Calculated properties

Within LDA (VWN), ordered HfSe₀.₅S₀.₅ (space group Imm2) is found to have a near-Fermi-level density of states (DOS, window half-width ≈ 0.2 eV) of 0.079 states/eV per atom.
KNaNb₂O₆ (sodium potassium niobate) (space group R3m) was studied in SevenNet-0 (machine-learned potential), where its lowest optical-branch frequency at the BZ center (negative for an imaginary mode) equals -39.40 1/cm.
Within MS2, face-centered cubic metallic lithium (under biaxial strain of +2% in the (111) plane) is found to have a near-Fermi-level density of states (DOS, window half-width ≈ 0.2 eV) of 0.476 states/eV per atom, a ⟨v_F⟩ of 8.271 10⁵ m/s, a strain energy E_s of 1.745 meV atom⁻¹ and an average in-plane stress (σ_xx + σ_yy)/2 (tensile > 0) of 0.620 GPa.
Within r2SCANh, VAsO₅ (vanadium(V) oxide arsenate) (space group P1̄) (under biaxial strain of +2% in the (001) plane) is found to have a theoretical energy band gap of 2.38 eV.
TaWRh₆ (space group P4/mmm) (with the lattice vectors of TaWCo₆) was studied in GGA-PBEsol, where its theoretical energy band gap equals 0.00 eV.
Measurements on Nb2O5 (phase not stated) find a formation enthalpy of -463.2 kcal/mol (298 K). Within MACE-MPA-0+D3(BJ) (machine-learned potential), Nb2O5 (space group P21/m) is found to have a ΔH_f of -2.66 eV/atom.
tetradymite-type Sb₂SeTe₂ ((0001) plane strained biaxially by +2.25%, remaining dimensions unchanged) was studied in PBE+D3(BJ), where its strain energy E_s equals 9.392 meV atom⁻¹ and its average in-plane stress (σ_xx + σ_yy)/2 (tensile > 0) equals 2.179 GPa.
Within r2SCAN+D3(BJ)-ATM, Al₂BiBr (space group Cm) (remark: doubtful: it includes the strain energy of another functional's geometry) is found to have a ΔH_f of -0.18 eV/atom.
BaSrPCl (space group P4/mmm) was studied in PET-OMat-S (machine-learned potential), where its shear modulus (VRH average) equals 20.82 GPa, its E_VRH equals 52.13 GPa, its C11 equals 61.81 GPa, its C12 equals 29.99 GPa, its C13 equals 11.53 GPa and its C33 equals 85.64 GPa.
Within GGA-PBE, Ca₃CdF₈ (space group Pm3̄m) is found to have an a of 5.511 Å, a D_calc of 3.815 g/cm³ and an average nearest-neighbor distance ⟨d_NN⟩ of 2.386 Å.
LaSb₂AlO₆ (space group R3) (7.5 GPa) was studied in HSE06@PBE, where its theoretical minimum direct energy gap equals 3.721 eV.
Within mBJ, MgGeSn₂O₆ (space group R3) is found to have a theoretical energy band gap of 2.63 eV.
Within PET-OMat-S (machine-learned potential), AuNi₆Al (space group P4/mmm) is found to have a shear modulus (VRH average) of 70.45 GPa, an E_VRH of 187.3 GPa, a C11 of 234.3 GPa, a C12 of 161.7 GPa, a C13 of 155.5 GPa and a C33 of 235.1 GPa.
ordered Hf₀.₅Zr₀.₅O₂ (space group Pmmn) (+3% axial strain along [010] at fixed cross-section) was studied in BLYP, where its strain energy E_s equals 9.557 meV atom⁻¹ and its longitudinal stress in uniaxial tension (+) or compression (−) equals 8.761 GPa.
ordered CeTe₀.₅S₀.₅ (space group P4/mmm) ((100) plane strained biaxially by +1%, remaining dimensions unchanged) was studied in GGA-PBEsol, where its theoretical energy band gap equals 0.00 eV.
Within r²SCAN, BaAl2SnO6 (space group P4/mmm) is found to have a V/N of 10.7 Å3/atom.
TiFe (space group Pm3̄m) was studied in GGA-PBE, where its near-Fermi-level density of states (DOS, window half-width ≈ 0.2 eV) equals 0.283 states/eV per atom and its ⟨v_F⟩ equals 4.508 10⁵ m/s.
Within PET-OMAD-S (machine-learned potential), In₃GaAs₂Sb₂ (space group P4̄m2) (under biaxial strain of -0.75% in the (001) plane) is found to have a V/N of 29.7 Å3/atom.
PbCdS₂ (space group P3m1) (0.5 GPa) was studied in HSE, where its theoretical minimum direct energy gap equals 2.603 eV.
ZrMoPt4Si6 (space group Pm) (-0.75% uniaxial strain along [001]) was studied in GGA-PBEsol, where its a equals 5.508 Å, its cell length b equals 3.563 Å, its c lattice constant equals 9.283 Å, its D_calc equals 10.35 g/cm³, its average nearest-neighbor distance ⟨d_NN⟩ equals 2.454 Å and its d_min(Si–first shell) equals 2.403 Å.
HfZr₂CN₂ (space group P3m1) (4 GPa) was studied in GGA-PBE, where its Fermi-level density of states equals 0.310 states/eV per atom.
Al3P2As (space group P3m1) was studied in PET-MAD-S 1.6 (machine-learned potential), where its shear modulus (VRH average) equals 44.79 GPa, its E_VRH equals 112.2 GPa, its C11 equals 143.7 GPa, its C12 equals 45.62 GPa, its C13 equals 36.31 GPa and its C33 equals 154.5 GPa.
In the lab, GaAs (sphalerite, F-43m) shows a band gap of 1.43 eV (at Γ). wurtzite gallium monoarsenide was studied in GW (G0W0@PBE), where its theoretical minimum direct energy gap equals 0.893 eV.
Within PET-OMAD-S (machine-learned potential), Pb₂CdS₂Se (space group P3m1) is found to have a V/N of 24.5 Å3/atom.